Computed values

| crystal | space group | case | theory | change of the cell's net moment with one Se atom added [μB] |
|---|---|---|---|---|
| Y<sub>5</sub>Zr<sub>3</sub>N<sub>8</sub> | R-3m | selenium interstitial (Se<sub>i</sub>) | r2SCAN | 0.00 |